Computed values

We ran HSE on a Mg_Al-Y_Al pair in AlN (charge 0, spin 1/2, about Cs symmetry, nucleus: N with 3 Al at 1.84 to 1.86 Å and 1 Mg at 1.98 Å, 3.09 Å from the atom with the most spin, mean of 2 alike) and found that its ¹⁴N Fermi contact hyperfine constant is 1.24 MHz, its ¹⁴N anisotropic hyperfine constant b (A∥ = a + 2b) is 1.69 MHz, its CQ(¹⁴N) is -0.54 MHz, its EFG asymmetry parameter η is 0.30, its N↑ − N↓ in the atom's Voronoi cell is 0.029 electrons and its integrated s spin density inside the atomic PAW sphere is 0.001 electrons.
When the Au_Sn defect in rutile O2Sn in P4_2/mnm, no. 136 (charge 0, spin 1/2, about C2h symmetry, nucleus: Sn with 6 O at 2.05 to 2.09 Å, 3.71 Å from the atom with the most spin, mean of 4 alike) is calculated with DD-PBE0 on HSE06 geometries (remark: the isotropic part lacks core polarization), the isotropic ¹¹⁹Sn hyperfine coupling constant A_iso is -8.00 MHz and the anisotropic ¹¹⁹Sn hyperfine coupling constant b (A∥ = a + 2b) is -1.20 MHz.
When a neutral As atom on N's site in clean (10-10)-oriented AlN surface (1.23 nm² supercell) is calculated with r2SCAN+rVV10, the mean As–host bond length ⟨d⟩ at a site in the outermost atomic layer is 2.41 Å, the mean As–host bond distance with As in the 2nd atomic layer is 2.37 Å, the average arsenic–host bond distance in the fourth atomic layer is 2.41 Å and the d_avg of the As–host bonds with As in atomic layer 6 is 2.40 Å.
When the reaction TiBr4* → TiBr3* + Br* on Al-terminated γ-TiAl(110) precovered with 3.7 CH3CH(CH2)CH3 per nm² (supercell area of 1.37 nm²) is calculated with harmonic transition-state theory on rev-vdW-DF2 (remark: this method missed its lab check on clean surfaces' barriers; the surface itself rearranges; the layer rearranges into a higher form than its reference, and a lower one may exist; may include a further rebuilding of the surface; getting through the layer probably has a higher barrier; no saddle, as the path falls straight to the products; may be too fast, as any rise to the separated fragments isn't counted), the decadic logarithm of the reactive sticking coefficient at 300 °C in the absence of blocking by the layer is -2.2.
When a shorted capacitor of wurtzite Al0.86B0.14N (0001) between Si-ended CoSi2(111) electrodes (8 cation planes thick, ordered alloy with zigzag chains of the rarer cation, fluorite-type CoSi2 strained to fit the film, abrupt single-domain model) is calculated with LDA on r2SCAN+rVV10 geometries (remark: the same calculation in HSE06 missed its lab check; the electrode is strained by up to 7.1%; an electrode reconstructed), the n-type SBH (polarization away from the interface) is 2.38 eV, the electron barrier Φe at the interface with positive bound polarization charge is 2.60 eV, the hole barrier Φh at the interface with negative bound polarization charge is 2.20 eV and the hole Schottky barrier height with polarization pointing toward the interface is 1.98 eV.
When the gas-phase protolysis Co(acac)2 + CH3CH(CH3)OH → Co(CH3CH(CH3)O)(acac) + Hacac (Hacac: acetylacetone (enol), acac: acetylacetonate) is calculated with collision-limit rate theory on ωB97M-V//ωB97X-D3(BJ) (remark: this method missed its lab check on rates; no saddle was found, and the real rate may be far lower), the log₁₀ of an upper limit to the reaction efficiency per collision at 100 °C in the high-pressure limit is -14.9, the log₁₀ of an upper limit to the reaction efficiency per collision at 200 °C in the high-pressure limit is -11.5, the log₁₀ of an upper limit to the reaction efficiency per collision at 300 °C in the high-pressure limit is -9.3 and the log₁₀ of an upper limit to the reaction efficiency per collision at 400 °C in the high-pressure limit is -7.7.
We ran GGA-PBEsol on the band of the rock of CH3 bonded to Si (mixed with the antisymmetric Si-C stretch of CH3 bonded to Si; the 3rd highest in wavenumber of 3 such; 2 modes per cell) at the reacting site after the step O-H* + SiMe3(NMe2) → O-SiMe3* + HNMe2 on hydroxylated α-Al2O3(1-102) slab bearing 4.1 terminal and 4.1 bridged OH per square nanometer of surface (1.2 nm² surface cell) (remark: not checked against measurements; the product may have lower forms; rough, from few k-points) and found that its per-cell infrared absorption intensity summed over x and y in the surface plane is 3.8 km/mol.
When Ti diffusion along the Σ13 (31-40)[0001] symmetric tilt grain boundary in hcp Ru is calculated with RPBE (remark: the same calculation in r2SCAN missed its lab check), the Em(Ti_Ru–V_Ru) along [0001] is 1.57 eV, the Em(Ti_Ru–V_Ru) along [5-720] is 1.70 eV and the Ti interstitial(cy) migration barrier along [0001] is 1.03 eV.